Computed values

Cr₄GeAsN₂ (P-6m2, #187) by r2SCAN meta-GGA -> number of electrons in occupied 4s states per As atom 1.6, arsenic 4s band centre (filled states only, Fermi level at zero) -12.08 eV, number of electrons in occupied 4p states per As atom 3.6, arsenic 4p band centre (filled states only, Fermi level at zero) -4.10 eV, number of electrons in occupied 2p states per N atom 4.2, nitrogen 2p band centre (filled states only, Fermi level at zero) -5.94 eV
SrRhPtGe2 (P4/nmm) by r2SCAN meta-GGA -> number of electrons in occupied 4p states per Ge atom 2.9, germanium 4p band centre (filled states only, Fermi level at zero) -3.57 eV
HgPdPr (P-62m, #189) by r2SCAN meta-GGA -> number of electrons in occupied 5d states per Pr atom 2.3, praseodymium 5d band centre (filled states only, Fermi level at zero) -2.27 eV, number of electrons in occupied 4d states per Pd atom 9.4, palladium 4d band centre (filled states only, Fermi level at zero) -3.09 eV, number of electrons in occupied 5d states per Hg atom 9.9, mercury 5d band centre (filled states only, Fermi level at zero) -7.69 eV
V₂RhK₃O₈ (P-3m1, #164) by r2SCAN meta-GGA -> number of electrons in occupied 2p states per O atom 4.9, mean energy of the filled oxygen 2p states measured from the valence band edge -3.29 eV
GaPt₃Sr₂Si₄ (P-4m2, #115) by r2SCAN meta-GGA -> number of electrons in occupied 5d states per Pt atom 9.0, platinum 5d band centre (filled states only, Fermi level at zero) -4.10 eV, number of electrons in occupied 4s states per Ga atom 1.1, gallium 4s band centre (filled states only, Fermi level at zero) -7.09 eV, number of electrons in occupied 4p states per Ga atom 2.3, gallium 4p band centre (filled states only, Fermi level at zero) -4.29 eV
Ti₃Sb₂P₆O₂₄ (R3, #146) by r2SCAN meta-GGA -> number of electrons in occupied 3d states per Ti atom 1.9, mean energy of the filled titanium 3d states measured from the valence band edge -4.26 eV, number of electrons in occupied 5s states per Sb atom 1.7, mean energy of the filled antimony 5s states measured from the valence band edge -6.13 eV, number of electrons in occupied 5p states per Sb atom 1.4, mean energy of the filled antimony 5p states measured from the valence band edge -4.31 eV
ScYSi₄CN₆ (P6₃mc, #186) by r2SCAN meta-GGA -> number of electrons in occupied 4d states per Y atom 1.2, mean energy of the filled yttrium 4d states measured from the valence band edge -2.54 eV, number of electrons in occupied 3d states per Sc atom 1.3, mean energy of the filled scandium 3d states measured from the valence band edge -2.83 eV, number of electrons in occupied 3p states per Si atom 1.2, mean energy of the filled silicon 3p states measured from the valence band edge -4.45 eV
C20H26O16Zn2 (P-1) by r2SCAN+rVV10 -> number of electrons in occupied 2p states per O atom 4.8, mean energy of the filled oxygen 2p states measured from the valence band edge -4.17 eV
K₂FeO₄ (dipotassium ferrate) (Pnma, #62) by r2SCAN+U -> number of electrons in occupied 3p states per K atom 6.0, mean energy of the filled potassium 3p states measured from the valence band edge -11.56 eV, number of electrons in occupied 3d states per Fe atom 5.7, mean energy of the filled iron 3d states measured from the valence band edge -4.85 eV, number of electrons in occupied 2p states per O atom 4.8, mean energy of the filled oxygen 2p states measured from the valence band edge -2.22 eV
Fe₂LaSr₃O₈ (Amm2, #38) by r2SCAN+U -> number of electrons in occupied 5d states per La atom 1.2, mean energy of the filled lanthanum 5d states measured from the valence band edge -2.78 eV, number of electrons in occupied 4f states per La atom 0.2, mean energy of the filled lanthanum 4f states measured from the valence band edge -1.99 eV, number of electrons in occupied 3d states per Fe atom 5.6, mean energy of the filled iron 3d states measured from the valence band edge -6.09 eV
InMgY₆ (P4/mmm, #123) by r2SCAN meta-GGA -> number of electrons in occupied 4d states per Y atom 2.1, yttrium 4d band centre (filled states only, Fermi level at zero) -1.01 eV, number of electrons in occupied 5s states per In atom 1.2, indium 5s band centre (filled states only, Fermi level at zero) -5.57 eV, number of electrons in occupied 5p states per In atom 2.7, indium 5p band centre (filled states only, Fermi level at zero) -1.58 eV
Ag₆SiO₈S (I4₁/amd, #141) by r2SCAN meta-GGA -> number of electrons in occupied 2p states per O atom 5.0, mean energy of the filled oxygen 2p states measured from the valence band edge -4.55 eV
Tl2ZnFeF6 (Immm) by r2SCAN+U -> number of electrons in occupied 6s states per Tl atom 1.9, mean energy of the filled thallium 6s states measured from the valence band edge -3.50 eV, number of electrons in occupied 6p states per Tl atom 0.5, mean energy of the filled thallium 6p states measured from the valence band edge -5.06 eV, number of electrons in occupied 3d states per Zn atom 10, mean energy of the filled zinc 3d states measured from the valence band edge -5.44 eV
Mg3Zn3Al8 (Immm) by r2SCAN meta-GGA -> number of electrons in occupied 3d states per Zn atom 9.9, zinc 3d band centre (filled states only, Fermi level at zero) -8.03 eV, number of electrons in occupied 3p states per Al atom 2.6, aluminum 3p band centre (filled states only, Fermi level at zero) -3.72 eV
PtZn₂O₄ (Imma, #74) by r2SCAN meta-GGA -> number of electrons in occupied 3d states per Zn atom 9.9, mean energy of the filled zinc 3d states measured from the valence band edge -5.31 eV, number of electrons in occupied 5d states per Pt atom 7.6, mean energy of the filled platinum 5d states measured from the valence band edge -4.25 eV, number of electrons in occupied 2p states per O atom 5.1, mean energy of the filled oxygen 2p states measured from the valence band edge -4.30 eV
PoO₄Se (Ima2, #46) by r2SCAN meta-GGA -> number of electrons in occupied 6p states per Po atom 1.6, mean energy of the filled polonium 6p states measured from the valence band edge -4.55 eV, number of electrons in occupied 4p states per Se atom 2.1, mean energy of the filled selenium 4p states measured from the valence band edge -4.76 eV, number of electrons in occupied 2p states per O atom 4.9, mean energy of the filled oxygen 2p states measured from the valence band edge -2.61 eV